DFT results

## tetragonal La2Pd4P3 (No. 119), (100) surface, 8.3 Å thick film
r2SCAN results
work function: 3.93 eV

## NiAu2Zn2, (001) film, about 11 Å thick (on the ordered crystal's own axes)
r2SCAN results
work function: 4.40 eV

## tetragonal MoFe4 (No. 87), (110) surface, 4.5 Å thick film
PBEsol+SOC results
remark: doubtful
work function: 4.23 eV

## tetragonal W6Mo (No. 139), (101) surface, 9.4 Å thick film
HSE06 results
work function: 3.95 eV

## Sc2BiSbTe6, bromine on the tellurium site (Br_Te) (site 1 of 6) in a sheet, 1 of 12 replaced
r2SCAN results
remark: doubtful
work function: 4.53 eV

## orthorhombic TaVSi (No. 62), (001) surface, 3.9 Å thick film
HSE12s results
work function: 4.48 eV

## orthorhombic YAlC (No. 63), (110) surface, 6.5 Å thick film
r2SCAN+SOC results
work function: 3.04 eV

## Sc3Sb2Te, (010)-oriented slab, t_film ≈ 12 Å, surface ∥ parent {110}_cubic, outermost Sb → Bi
r2SCAN results
work function: 3.96 eV

## HfRh2Al5 (I4/mmm), (100) surface, 8.1 Å film
optPBE-vdW results
work function: 4.67 eV

## trigonal Co3AuSn2 (No. 164), (10-10) surface, 7.5 Å thick film
r2SCAN results
work function: 4.61 eV

## tetragonal InSn2Te4 (No. 122), (110) surface, 7.4 Å thick film
r2SCAN results
work function: 4.97 eV

## BaMgAu2Al2 (P-3m1), (11-20) surface, 9.0 Å film
r2SCAN+D4 results
work function: 3.50 eV

## trigonal HfZr2TiN4 (No. 156), (11-20) surface, 4.6 Å thick film
r2SCAN results
work function: 3.71 eV

## Hf3SiC (Cmcm), (110) surface, 9.7 Å film
HSE06 results
work function: 3.64 eV

## tetragonal Ca4PtAu (No. 123), (101) surface, 12.1 Å thick film
PBEsol results
work function: 2.77 eV

## Ni2AgIn2, (0001)-oriented slab, thickness: approx. 10 Å, indexing: ordered cell
LDA results
work function: 4.31 eV